Calculated properties

Within GGA-PBEsol, hexagonal BaGe5 (barium germanide) (P6/mmm) is found to have a formation energy of -0.25 eV atom⁻¹.
rhombohedral Ga6O (gallium oxide) (R-3m) was studied in GGA-PBEsol, where its formation energy equals -0.31 eV atom⁻¹.
As measured, HgS (α (cinnabar), P3121) has a formation enthalpy of -58.2 kJ/mol, or -0.302 eV/atom (298 K). Within optB86b-vdW, wurtzite HgS is found to have a formation energy of -0.18 eV atom⁻¹.
rhombohedral Na4HgP2 (sodium mercury phosphide) (R-3m) was studied in GGA-PBEsol, where its formation energy equals -0.34 eV atom⁻¹.
Within HSE, trigonal MoSnPt3Se10 (molybdenum tin platinum selenide) (P3m1) (remark: doubtful: it includes the strain energy of another functional's geometry) is found to have a formation energy of -0.40 eV atom⁻¹.
PbZrF6 (Cmme) was studied in DFT-LDA (remark: doubtful: it includes the strain energy of another functional's geometry), where its formation energy equals -3.48 eV atom⁻¹.
Within r²SCAN, triclinic Hf3ZrO8 (hafnium zirconium oxide) (P-1) is found to have a formation energy of -3.78 eV atom⁻¹.
Within PET-OMat-S (machine-learned potential), monoclinic Co-Ni compound CoNi2 (C2/m) is found to have a formation energy of 0.00 eV atom⁻¹.
Within MACE-MPA-0 (machine-learned potential), hexagonal ScAl2P6 (scandium aluminum phosphide) (P6/mmm) (remark: doubtful: it relaxed to a cell whose proportions differ from the given one's by over 8%) is found to have a formation energy of 0.04 eV atom⁻¹.
Sc2Ge3S3Te3 (R3m) was studied in r2SCAN+rVV10, where its formation energy equals -0.79 eV atom⁻¹.
Within OFR2, Sr2IrO4 (I4/mmm) is found to have a formation energy of -2.05 eV atom⁻¹.
In3PAs2 (P-3m1) was studied in rMS-RPBEl, where its formation energy equals -0.01 eV atom⁻¹.
orthorhombic ZrNb3FeN5 (zirconium niobium iron nitride) (Imm2) was studied in TM (remark: doubtful: it includes the strain energy of another functional's geometry), where its formation energy equals -1.02 eV atom⁻¹.
Within SCAN, hexagonal Zr6InSi (zirconium indium silicide) (P-6m2) (remark: doubtful: it includes the strain energy of another functional's geometry) is found to have a formation energy of -0.33 eV atom⁻¹.
tetragonal CaPdAl2Ge (calcium palladium aluminum germanide) (I4mm) was studied in SevenNet-0 (machine-learned potential), where its formation energy equals -0.67 eV atom⁻¹.
Within DFT-LDA, monoclinic CdSn5Te6 (cadmium tin telluride) (C2/m) (remark: doubtful: it includes the strain energy of another functional's geometry) is found to have a formation energy of -0.24 eV atom⁻¹.